Calculated properties

When Nd2PbSi2S8 [Cc, #9] is calculated with r²SCAN, without spin-orbit coupling, over all directions, the mean electron effective mass is 0.89 m_e.